DFT results

Within PBEsol (partly with r²SCAN force constants) + T-matrix, B(Al) in zinc-blende aluminum monophosphide (charge state q = 0) (remark: not checked against measurements) is found to have a lowest resonant phonon-scattering frequency (sharp or broad, from the scattering phase shifts) of 6.1 THz.
Within DFT-HSE06, C on N's site next to Si on B's site in BN in F-43m (charge +1, spin 1/2, about C3v symmetry, nucleus: N with 4 B at 1.56 to 1.58 Å, 2.43 Å from the atom with the most spin, mean of 3 alike) (remark: probably depends on the cell's size) is found to have a principal ¹⁴N hyperfine value (smallest in size) of 0.28 MHz, a principal ¹⁴N hyperfine value (middle in size) of 0.33 MHz, a principal ¹⁴N hyperfine value (largest in size) of 13.8 MHz and a core-polarization part of the isotropic ¹⁴N hyperfine coupling of -4.44 MHz.
A surface Ta atom (bonded to H and 5 N; 0.7 Å below the adsorbate-free surface's top heavy atom) beside intact adsorbed SiHMe3 on clean, distorted cubic TaN(100) surface (adsorbed at a surface density of 0.65 × 10¹⁴ per cm²) was studied in r²SCAN+rVV10 (remark: the thin slab distorts; the surface is metastable, as it has a lower form; at best metastable, as a reacted form is lower), where its bond length Ta-H equals 2.00 Å, its shortest bond length Ta-N equals 2.18 Å and its longest bond length Ta-N equals 2.28 Å.
Within TASK, interstitial H near the interface of amorphous Al2O3 on ZnO(11-20) (1.8 Å deep in the amorphous Al2O3 measured from interface #1, number of bonds: 1 to O for charge +1 e, 1 to Al for charge -1 e) (remark: one site in one model; a metastable level in HSE06; the same calculation in HSE06 missed its lab check) is found to have a transition level above valence band of ZnO (0/-1) of 0.62 eV.